When a pair made of a substitutional tin atom and lithium at an interstitial site (Sn_Ge–Liᵢ) in diamond-cubic germanium (at the measured lattice, charge +1, atom: Li with 9 Ge at 2.53 to 2.88 Å and 1 Sn at 2.89 Å, part of the defect) is calculated with r2SCAN, the QTAIM atomic charge of Li in the ground state is 0.84 e.